{"formula": "bare W(110) slab", "case": "(cyclopentadienyl)tris(dimethylamido)hafnium adsorbed on a full inhibitor layer of hexafluoroacetylacetone (enol) (bound by Hhfac → C5HO2F6* + ½ H2; 2.0 per nm²), 10 Pa gas pressure, 1.48 nm² cell", "xc": "transition-state theory on optB88-vdW//r2SCAN+rVV10", "remark": "not checked against measurements; with estimated vibrations", "log10 of the equilibrium fractional coverage by the intact molecule, ignoring reactions (250 °C)": -4.8}
{"formula": "non-crystalline SiO₂ with 4.1 surface OH groups per square nanometer", "case": "(cyclopentadienyl)trimethoxohafnium adsorbed on a full inhibitor layer of (dimethylamino)trimethylsilane (bound by SiMe3(NMe2) + H* → SiC3H9* + C2H7N; 2.8 per nm²), 10 Pa gas pressure, 1.45 nm² cell", "xc": "transition-state theory on ωB97M-V//r2SCAN+rVV10", "remark": "not checked against measurements; one patch of a glass that a learned potential made; the slab has a lower form; with estimated vibrations", "log10 of the equilibrium fractional coverage by the intact molecule, ignoring reactions (250 °C)": -7.2}
{"formula": "β-Si3N4(0001) with 6.0 OH and 6.0 NH per nm²", "case": "Hf(NO3)4 adsorbed, 1.50 nm² cell, gas at 10 Pa", "xc": "transition-state theory on r2SCAN+rVV10", "remark": "not checked against measurements; includes a surface proton's move; the slab has a lower form", "log10 of the equilibrium fractional coverage by the intact molecule, ignoring reactions (250 °C)": 0.0}
{"formula": "bare Mo(110) slab", "case": "MoCl5 adsorbed on a full inhibitor layer of thiophene (bound by thiophene → C4H4S*; 2.6 per nm²), 10 Pa gas pressure, 1.54 nm² cell", "xc": "transition-state theory on optB88-vdW//r2SCAN+rVV10", "remark": "not checked against measurements; with estimated vibrations", "log10 of the equilibrium fractional coverage by the intact molecule, ignoring reactions (400 °C)": 0.0}
{"formula": "bare Cu(111) slab", "case": "H2O adsorbed on a full inhibitor layer of benzotriazole (bound by benzotriazole → C6H4N3* + ½ H2; 4.7 per nm²), 10 Pa gas pressure, 1.48 nm² cell", "xc": "transition-state theory on optB88-vdW//r2SCAN+rVV10", "remark": "r2SCAN+rVV10 missed its lab check on layers' densities and losses; includes a rearrangement of the surface", "log10 of the equilibrium fractional coverage by the intact molecule, ignoring reactions (250 °C)": -9.5}
{"formula": "non-crystalline Al₂O₃ with 7.2 surface OH groups per square nanometer", "case": "MoOF4 adsorbed, 10 Pa gas pressure, 1.11 nm² cell", "xc": "transition-state theory on HSE06-D3(BJ)//r2SCAN+rVV10", "remark": "not checked against measurements; one patch of a glass that a learned potential made; the reference surface relaxed to a lower form; the slab has a lower form", "log10 of the equilibrium fractional coverage by the intact molecule, ignoring reactions (250 °C)": 0.0}
{"formula": "bare Ru(0001) slab", "case": "bis(ethylcyclopentadienyl)ruthenium adsorbed on a full inhibitor layer of methanethiol (bound by MeSH → CH3S* + ½ H2; 6.3 per nm²), less one molecule per cell,, 10 Pa gas pressure, 1.57 nm² cell", "xc": "transition-state theory on r2SCAN+rVV10", "remark": "not checked against measurements; with estimated vibrations", "log10 of the equilibrium fractional coverage by the intact molecule, ignoring reactions (250 °C)": -7.2}
{"formula": "bare TiN(100) slab", "case": "dichlorodimethylsilane adsorbed, 10 Pa gas pressure, 1.16 nm² cell", "xc": "transition-state theory on rev-vdW-DF2//r2SCAN+rVV10", "remark": "not checked against measurements", "log10 of the equilibrium fractional coverage by the intact molecule, ignoring reactions (250 °C)": -2.0}
{"formula": "non-crystalline HfO₂ with 6.7 surface OH groups per square nanometer", "case": "HfCl4 adsorbed on a full inhibitor layer of butylamine (bound by BuNH2 + OH* → C4H10N* + H2O; 4.2 per nm²), less one molecule per cell,, 10 Pa gas pressure, 1.19 nm² cell", "xc": "transition-state theory on ωB97M-V//r2SCAN+rVV10", "remark": "not checked against measurements; one patch of a glass that a learned potential made; with estimated vibrations", "log10 of the equilibrium fractional coverage by the intact molecule, ignoring reactions (250 °C)": 0.0}